Ga3Nb5, (101) film, about 11 Å thick, with Hf for the outermost Nb by r2SCAN meta-GGA => work function φ 3.76 eV
lead diselenide (space group Pa-3, #205), (110) facet, 7.6 Å film by DFT (PBEsol) => work function φ 4.67 eV
C3Hf2Mo2 (space group C2/m, #12), (001) facet, 15.6 Å film by DFT (PBEsol) => work function φ 4.02 eV
Pt5W (space group R32, #155), (10-10) facet, 4.2 Å film by DFT-LDA => work function φ 5.20 eV
NbTi2C3 (space group P-3m1), (10-10) surface, 10.7 Å film by HSE06 hybrid DFT => work function φ 4.10 eV
CrCu3Pd3, (0001) film, about 11 Å thick (on the ordered crystal's own axes) by DFT (PBEsol) (remark: not the ground state) => work function φ 4.98 eV
ordered Ta2W0.5Mo2.5 (space group P4/mmm, #123), (110) facet, 4.5 Å film by DFT (PBEsol) => work function φ 4.62 eV
AgHfNb (space group P4/nmm, #129), (100) facet, 8.5 Å film by HSE06 hybrid DFT => work function φ 3.62 eV
TiZnGa (space group P-6m2), (11-20) surface, 12.5 Å film by rev-vdW-DF2 => work function φ 4.67 eV
Al3CuHf3Ir2 (space group P-62m, #189), (10-10) facet, 6.2 Å film by r2SCAN meta-GGA => work function φ 4.19 eV
NbPd3Zn2 (space group P4/mmm, #123), (110) facet, 4.0 Å film by HSE06 hybrid DFT => work function φ 4.34 eV
sodium hexachloropalladate(IV), neutral Na on the Pd site in a sheet, 36-atom cell by r2SCAN meta-GGA => work function φ 7.95 eV